Calculated properties

- 2H-WS2 (space group P63/mmc) with Br replacing 2.08% of the S atoms (7.7×10²⁰ cm⁻³), bulk layered crystal, periodic array of neutral dopants, at the undoped r2SCAN+rVV10 lattice, no spin-orbit coupling: LAK on r²SCAN+rVV10 geometries (remark: not checked against measurements; its carriers are neither clearly free nor bound) total moment μ_tot per dopant 0.69 μ_B, local magnetization on Br 0.03 μ_B, spin moment on the atoms adjacent to Br 0.50 μ_B
- 2H-WSe2 (P63/mmc) with Re on 4.17% of the W sites (6.7×10²⁰ cm⁻³), bulk layered crystal, periodic array of neutral dopants, at the undoped r2SCAN+rVV10 lattice, site symmetry mm2, no spin-orbit coupling: LAK on r²SCAN+rVV10 geometries (remark: not checked against measurements; another form is close in energy, and other methods may prefer it) total moment μ_tot per dopant 1 μ_B, local magnetization on Re 0.58 μ_B, spin moment on the atoms adjacent to Re 0.06 μ_B
- Cl-doped 2H-WS2 (P63/mmc, 6.25% of S sites substituted, 2.3×10²¹ cm⁻³), bulk layered crystal, periodic array of neutral dopants, at the undoped r2SCAN+rVV10 lattice, no spin-orbit coupling: LAK on r²SCAN+rVV10 geometries (remark: not checked against measurements; dopant states pin the Fermi level, so the carrier count is an estimate) total moment μ_tot per dopant 0.50 μ_B, local magnetization on Cl 0.03 μ_B, spin moment on the atoms adjacent to Cl 0.48 μ_B
- SiGe (F-43m) with N on 3.7% of the Ge sites (8.7×10²⁰ cm⁻³), ordered alloy, periodic array of neutral dopants, at the undoped r2SCAN lattice, site symmetry 3m, no spin-orbit coupling: HSE06 on r²SCAN geometries (remark: not checked against measurements; another form is close in energy, and other methods may prefer it) total moment μ_tot per dopant 0.99 μ_B, local magnetization on N 0.06 μ_B, spin moment on the atoms adjacent to N 0.24 μ_B
- In2O3 (Ia-3) with W on 6.25% of the In sites (1.9×10²¹ cm⁻³), periodic array of neutral dopants, site beside 6 O, at the undoped r2SCAN lattice, site symmetry 2, no spin-orbit coupling: r2SCAN (remark: not checked against measurements; another form is close in energy, and other methods may prefer it) total moment μ_tot per dopant 1.95 μ_B, local magnetization on W 1.47 μ_B, spin moment on the atoms adjacent to W 0.03 μ_B
- cubic SiC (3C, F-43m) with 3.12% of the silicon atoms replaced by nitrogen (1.5×10²¹ cm⁻³), periodic array of neutral dopants, at the undoped r2SCAN lattice, site symmetry 3m, no spin-orbit coupling: r2SCAN (remark: not checked against measurements) total moment μ_tot per dopant 1 μ_B, local magnetization on N 0.20 μ_B, spin moment on the atoms adjacent to N 0.29 μ_B
- V-doped 2H-MoSe2 (P63/mmc, 12.5% of Mo sites substituted, 2.0×10²¹ cm⁻³), bulk layered crystal, periodic array of neutral dopants, at the undoped r2SCAN+rVV10 lattice, no spin-orbit coupling: LAK on r²SCAN+rVV10 geometries (remark: not checked against measurements) total moment μ_tot per dopant 0.57 μ_B, local magnetization on V 0.43 μ_B, spin moment on the atoms adjacent to V -0.09 μ_B
- 3C-SiC (F-43m) with In on 3.12% of the C sites (1.5×10²¹ cm⁻³), periodic array of neutral dopants, at the undoped r2SCAN lattice, no spin-orbit coupling: LAK on r²SCAN geometries (remark: not checked against measurements) total moment μ_tot per dopant 1 μ_B, local magnetization on In 0.31 μ_B, spin moment on the atoms adjacent to In 0.18 μ_B